Computed values

crystal, symmetry, system, functional, remark, surface energy [J/m²], measured
rock-salt HfC, Fm-3m, "(001) surface, 4.7 Å film", RPBE, doubtful: it includes the strain energy of another functional's geometry, 1.77, "HfC (phase not stated): mean surface energy = 1.825 J/m² (1773 K, multiphase equilibrium)"